## Z-phase NbCrN
PBEsol results
formation energy: -0.9 eV per atom